r²SCAN predicts that Nb1 Si2 Zr2 (P4/mbm, No. 127) has a magnetic moment of 0.0 Bohr magnetons per atom.
HSE gives Cu2 S3 Se1 Si1 Zn1 (Cm, No. 8) a magnetic moment of 0.0 Bohr magnetons per atom.
DFT-LDA gives Ba3 Na1 O21 Ta3 Ti5 (Cmc2_1, No. 36) a magnetic moment of 0.0 Bohr magnetons per atom.
r²SCANh predicts that beta-Al2TiO5 (Cmcm) has a magnetic moment of 0.0 Bohr magnetons per atom.
r²SCAN predicts that La1 Pd1 Sn3 (I4mm, No. 107) has a magnetic moment of 0.0 Bohr magnetons per atom.
r²SCAN gives Al8 Zn1 (I4/mmm, No. 139) a magnetic moment of 0.0 Bohr magnetons per atom.
r²SCAN+rVV10 predicts that ordered Bi2Te2.5S0.5 (Cm, No. 8) has a magnetic moment of 0.0 Bohr magnetons per atom.
r²SCAN predicts that BaMgF4 (Cmc21) has a magnetic moment of 0.0 Bohr magnetons per atom.
r²SCAN gives C1 Sc1 Ta1 (P-3m1, No. 164) a magnetic moment of 0.0 Bohr magnetons per atom.
r²SCAN+rVV10 gives O1 Zn1 (F-43m, No. 216) a magnetic moment of 0.0 Bohr magnetons per atom. Measurements on O1 Zn1 (P63mc) find a saturation moment per atom of 0.0045 μB (298 K, defect-induced magnetism, 480 nm thick film, maximum versus thickness; bulk is diamagnetic, SQUID magnetometry).
r²SCAN+rVV10 predicts that Ga1 Li1 S1 Te1 (I2_12_12_1, No. 24) has a magnetic moment of 0.0 Bohr magnetons per atom.
HSEsol gives Al1 Cd1 Sb1 Te1 (Pmn2_1, No. 31) a magnetic moment of 0.0 Bohr magnetons per atom.
r²SCAN gives S2 Y4 Zn1 (Cmcm, No. 63) a magnetic moment of 0.0 Bohr magnetons per atom.
r²SCAN+rVV10 gives Sr3LaNb3O12 (R3) a magnetic moment of 0.0 Bohr magnetons per atom.
r²SCAN gives Th3NpN6 (R-3) (remark: the magnetic order is undecided) a magnetic moment of 0.0 Bohr magnetons per atom.
r²SCAN+rVV10 predicts that Bi2SiO5 (Cmc21) has a magnetic moment of 0.0 Bohr magnetons per atom.
r²SCAN gives PmCu3 (P63/mmc) (remark: 4f moments left out) a magnetic moment of 0.0 Bohr magnetons per atom.
r²SCAN+rVV10 predicts that theta-Al2O3 (C2/m, No. 12) has a magnetic moment of 0.0 Bohr magnetons per atom.
r²SCAN predicts that MnSn3 (P-1) (remark: the magnetic order is undecided) has a magnetic moment of 0.0 Bohr magnetons per atom.
r²SCAN predicts that LuSi2 (Cmcm) has a magnetic moment of 0.0 Bohr magnetons per atom.
HSE predicts that Sr2SeS (R-3m) has a magnetic moment of 0.0 Bohr magnetons per atom.
HSE gives Al2S3 (I41md) a magnetic moment of 0.0 Bohr magnetons per atom.
r²SCAN gives Ca1 Pd1 Sn2 (Cmcm, No. 63) a magnetic moment of 0.0 Bohr magnetons per atom.
r²SCAN predicts that MgPd2In (Fm-3m) has a magnetic moment of 0.0 Bohr magnetons per atom.
HSE gives SrZnO2 (Pnma) a magnetic moment of 0.0 Bohr magnetons per atom.
r²SCAN gives YPd12Bi3 (P4/mmm) a magnetic moment of 0.0 Bohr magnetons per atom.
r²SCAN gives ordered ScSe0.75S0.25 (Pm-3m, No. 221) a magnetic moment of 0.0 Bohr magnetons per atom.
r²SCAN gives Ga7 Pt3 (Im-3m, No. 229) a magnetic moment of 0.0 Bohr magnetons per atom.
r²SCAN predicts that Mo1 N2 Y1 (C2/m, No. 12) has a magnetic moment of 0.0 Bohr magnetons per atom.
r²SCAN gives Co3 Ga1 Zr2 (P6_3/mmc, No. 194) a magnetic moment of 0.0 Bohr magnetons per atom.
r²SCAN gives TlICl4 (I4/mcm) a magnetic moment of 0.0 Bohr magnetons per atom.
r²SCAN predicts that ordered Ga0.5Al0.5As0.5P0.5 (I2_12_12_1, No. 24) has a magnetic moment of 0.0 Bohr magnetons per atom.